Calculated properties

- cubic Sc2O3 (Ia-3), F on O's site next to F on O's site, in its lowest form at each charge: DD-r2SCAN (remark: the pair may not be bound; not checked against measurements) (+2/0) level relative to the valence band maximum 5.59 eV, ∂(ε(+2/0) − E_VBM)/∂P 7 meV/GPa, pressure coefficient of the depth of the (+2/0) charge transition level below the conduction band edge 2 meV/GPa
- amorphous InGa3Zn2O8 with an amorphous HfO2 overlayer, O atom (bonded to 2 Ga at 1.96 to 1.99 Å, 1 In at 2.07 Å and 1 Zn at 2.15 Å; 4.0 Å from the defect's centre; 2.6 Å into the amorphous InGa3Zn2O8 from the interface) at an O vacancy with 2 N in place of 2 O beside it (charge 0; 0.2 Å into the amorphous InGa3Zn2O8 from the interface) in a stack: HSE06 ΔSCF (remark: atoms' shifts narrowly missed their lab check; one small model of the interface; includes a wider rearrangement of the stack; atoms move off their sites) O 1s BE shift vs. the same atom without the defect 0.80 eV
- dangling bond on a Ge atom back-bonded to three Ge atoms, with Cl added, near the interface between GeO2 and Ge(001), 0.8 angstroms inside the germanium from interface 1: HSE06 hybrid DFT (remark: one site in one model; shallow levels aren't counted; a lower structure may be missing) stable charge q for EV ≤ EF ≤ EC of Ge 0.00 e
- amorphous In-Ga-Zn-O (In:Ga:Zn = 3:1:2), In atom (bonded to 5 O; to 6 O without the defect; 2.65 Å from the defect) at interstitial H (charge +1; as a hydroxyl; nearest metals Ga at 2.3 Å, In at 2.7 Å, In at 2.7 Å, In at 2.9 Å and In at 2.9 Å): LAK on r2SCAN geometries (remark: such values missed their lab check, which had only other elements; a learned potential made the glass; includes a lasting rearrangement of the glass) ¹¹⁵In quadrupolar coupling constant C_Q 287 MHz
- monoclinic HfO2 (P21/c), N on O's site next to Y on Hf's site, charge +3, spin 1/2, on the O site with 3 Hf at a mean 2.08 Å, about C1 symmetry, nucleus: Hf with 7 O at 2.03 to 2.49 Å, 3.41 Å from the atom with the most spin: HSE06 hybrid DFT (remark: the isotropic part lacks core polarization) ¹⁷⁷Hf isotropic hyperfine parameter a_iso 7.36 MHz, ¹⁷⁷Hf anisotropic hyperfine parameter b (A∥ = a + 2b) 1.16 MHz
- cubic Co (Fm-3m, #225), defect pair of manganese and off-center fluorine, each replacing one cobalt atom,, supercell, N_sites = 108: r2SCAN meta-GGA Mn–F separation in the most stable configuration found 2.05 Å
- wurtzite GaN, fluorine–hydrogen defect pair (F_{i}–H_{i}), total spin moment of 0 μB in the +2 charge state and 1 μB in the +1 charge state: DD-r2SCAN (remark: the same atoms are lower as another defect; it has rearranged away from the named sites) (+2/+1) level relative to the valence band maximum 1.46 eV, (+2/+1) level's depth below the conduction band minimum 2.23 eV
- Ga2O3 in the amorphous phase, O atom (bonded to 3 Ga at 1.84 to 1.93 Å) (the higher in coupling of 2 such), non-defective cell, melt-quench realization 7: r2SCAN meta-GGA (remark: such values missed their lab check; a learned potential made the glass) ¹⁷O quadrupolar coupling constant C_Q 5.63 MHz, asymmetry parameter of the nuclear quadrupole interaction 0.05
- hydrogen-covered (000-1) surface of 4H-SiC, reaction NH2(g) + H* → NH3(g) (abstraction by a radical) at a surface C atom, calculated in a cell of 0.98 square nanometers: RPBE//r2SCAN+rVV10 (remark: r2SCAN+rVV10 missed its lab check on barriers) intrinsic activation energy (adsorbed state to transition state) 0.07 eV, transition-state energy relative to the separated reactants 0.10 eV, reverse barrier from the adsorbed products 0.62 eV, overall Ea (max. rise from any state to a later state, incl. desorption) 0.10 eV
- wurtzite AlN (P6_3mc, #186), beryllium–zinc defect pair (Be_{Al}–Zn_{Al}), charge -1, spin 1/2, about Cs symmetry, nucleus: N with 1 Be at 1.84 Å and 3 Al at 1.87 Å, 2.78 Å from the atom with the most spin: r2SCAN on HSE06 geometries ¹⁴N NQCC 0.80 MHz, N↑ − N↓ in the atom's Voronoi cell 0.098 electrons
- cubic Si (Fd-3m, #227), Mo_Si at the 30° Shockley partial, Burgers vector 1/6⟨112⟩, line along ⟨110⟩, glide plane (111), core structure: glide set, with its core atoms paired along the line, one defect per 15.4 Å of line: r2SCAN meta-GGA nearest-neighbour distance of Mo in the bulk, charge state 0 2.45 Å, Löwdin partial charge of Mo in the bulk for the 0 charge state 0.42 e, Hirshfeld magnetic moment of Mo in the bulk in charge state 0 1.62 Bohr magnetons, bulk defect relaxation volume (q = 0) 5.9 Å³
- N vacancy with added 2 H near the interface of pseudomorphic Al0.25Ga0.75N on GaN(0001), 1.0 Å into the Al0.25Ga0.75N from interface 1, the Ga face, (0001), of GaN against Al0.25Ga0.75N: r2SCAN meta-GGA (remark: one site in one model; not checked against measurements) E_bind(2 H) referenced to free atoms, positive for binding, q = +3 for both initial and final states 5.22 eV, E_bind(2 H) referenced to free atoms, positive for binding, q = +2 for both initial and final states 3.52 eV, E_bind(2 H) referenced to free atoms, positive for binding, q = +1 for both initial and final states 4.32 eV, E_bind(2 H) referenced to free atoms, positive for binding, q = 0 for both initial and final states 4.02 eV, E_bind(2 H) referenced to free atoms, positive for binding, q = -1 for both initial and final states 4.03 eV, Eb relative to 2 isolated H atoms (Eb > 0 if bound), EF at the valence band maximum of GaN 5.07 eV
- Ge(100)-(2×1), with one H on each dimer atom, reaction Ge-H* + SiH3(NiPr2) → Ge-NiPr2* + SiH4 (ligand's swap with surface hydrogen), 1.28 nm² cell: r2SCAN+rVV10 (remark: not checked against measurements) E_ads before reaction (negative = bound) -0.48 eV, reaction energy from separated reactants to separated products 0.50 eV, reaction energy ΔE, separated reactants → separated products, at the most favorable site found 0.12 eV, reaction energy from separated reactants to adsorbed products, before desorption 0.25 eV, energy needed to release the adsorbed product into the gas phase 0.25 eV
- surface-hydroxylated α-Al2O3(0001) with bridge-bonded OH at an areal density of 15.3 nm⁻², band of the bend of OH bonded to two Al (mixed with the bend of OH bonded to two Al and Hf; the 2nd highest in wavenumber of 3 such; 5 modes per cell) at the reacting site before the step O-H* + (O)2HfCl2* → (O)3HfCl* + HCl (earlier: HfCl4 binds at O-H and loses Cl as HCl, then the grafted group loses Cl as HCl to another O-H), cell covering 1.4 square nanometres: GGA-PBEsol (remark: not checked against measurements; rough, from few k-points) integrated IR absorption intensity per cell, summed over both in-plane polarisations 920 km/mol
- the reaction SiH4* → SiH3* + H* on Mo(321) precovered with 1.8 acac per nm², 1.67 nm² cell, acac: acetylacetonate: RPBE//rev-vdW-DF2 (remark: an adsorbed state may be short-lived; it may split as it lands; the layer has a lower arrangement that the search missed) activation energy (Ea) relative to the adsorbed reactant state 0.03 eV
- fluorine interstitial defect in a-Ga-Zn-O, Ga/Zn = 1/2, site average: HSE06 hybrid DFT (remark: a learned potential made the glass; not checked against measurements; a lower hop is often missed; one hop doesn't show how mobile it is) minimum single-hop activation energy for F migration, q = -1 0.88 eV